First-principles data

Within LDA, ZnGe (space group Cmc21) (remark: doubtful) is found to have an electronic density of states near the Fermi level (within about 0.2 eV) of 0.320 states/eV per atom.
Within r2SCAN+SOC, K2MoCl4Br2 (space group I4/mmm) is found to have an electronic density of states near the Fermi level (within about 0.2 eV) of 0.199 states/eV per atom, a max. atomic spin moment ms of 1.696 Bohr magnetons and a maximum magnitude of the site-projected orbital moment of 0.020 Bohr magnetons.
Within LDA, RhPt5 (space group C2/m) is found to have an electronic density of states near the Fermi level (within about 0.2 eV) of 1.786 states/eV per atom.
Within PBEsol, CaLi (space group Pm-3m) is found to have an electronic density of states near the Fermi level (within about 0.2 eV) of 0.938 states/eV per atom and a mean carrier speed at the Fermi energy of 5.272 10⁵ m/s.
Y3Zr (space group Pmm2) was studied in LDA, where its electronic density of states near the Fermi level (within about 0.2 eV) equals 1.757 states/eV per atom and its mean carrier speed at the Fermi energy equals 2.101 10⁵ m/s.
NbCoGa2 (space group P4/mmm) (-1% [100] uniaxial strain) was studied in r2SCAN+rVV10, where its electronic density of states near the Fermi level (within about 0.2 eV) equals 0.399 states/eV per atom, its mean carrier speed at the Fermi energy equals 4.988 10⁵ m/s, its spin polarization P close to the Fermi level equals -1.56 % and its max. atomic spin moment ms equals 0.799 Bohr magnetons.
LaInN (space group P4/nmm) was studied in PBEsol (remark: doubtful), where its electronic density of states near the Fermi level (within about 0.2 eV) equals 0.767 states/eV per atom.
MnCr2CuN (space group P4/mmm) was studied in PBEsol, where its electronic density of states near the Fermi level (within about 0.2 eV) equals 1.151 states/eV per atom, its spin polarization P close to the Fermi level equals -7.75 % and its max. atomic spin moment ms equals 1.670 Bohr magnetons.